When Ir(CH2CHCH2)(CO)3* → Ir(CO)3* + CH2CHCH2* on Ir(111) with 3.1 CH2CHCH2/nm² preadsorbed (1.61 nm² cell) is calculated with harmonic transition-state theory on r2SCAN+rVV10//rev-vdW-DF2 (remark: the same calculation in rev-vdW-DF2 missed its lab check on clean surfaces' barriers; the barrier may be far too high, as the path may not begin at the reactant's lowest pose; may be too fast, as any rise to the separated fragments isn't counted), the log10(sr) at 300 °C, with sr the reactive sticking coefficient without blocking by the layer is 0.0. When CH3CH2I* dissociation to C2H5* and I* on the Ru(0001) surface at a Cp precoverage of 1.9 nm⁻² (1.59 nm² cell) is calculated with harmonic transition-state theory on r2SCAN+rVV10//rev-vdW-DF2 (remark: the same calculation in rev-vdW-DF2 missed its lab check on clean surfaces' barriers; any barrier to entering the layer is left out; further bonds break past the saddle), the log10(sr) at 300 °C, with sr the reactive sticking coefficient without blocking by the layer is 0.0. We ran harmonic transition-state theory on RPBE//rev-vdW-DF2 on the reaction of 1,3-cyclohexadiene (chd*) to cyclo[CH2CHCHCHCHCH]* + H* on Cl-covered Rh(111) with 6.0 Cl per nm² (1.01 nm² cell, chd: 1,3-cyclohexadiene) (remark: the layer rearranges into a higher form than its reference, and a lower one may exist; any barrier to entering the layer is left out; may be too fast, as any rise to the separated fragments isn't counted) and found that its log10(sr) at 300 °C, with sr the reactive sticking coefficient without blocking by the layer is -17.0. When CH3CH(CH3)OH* dissociation to CH3C(CH3)OH* and H* on the PhEt-covered Mo(110) surface (1.7 PhEt/nm²) (1.75 nm² cell, PhEt: ethylbenzene) is calculated with harmonic transition-state theory on rev-vdW-DF2 (remark: this method missed its lab check on clean surfaces' barriers; the search may have missed a lower arrangement of the layer; any barrier to entering the layer is left out; may be too fast, as any rise to the separated fragments isn't counted), the log10(sr) at 300 °C, with sr the reactive sticking coefficient without blocking by the layer is -4.4.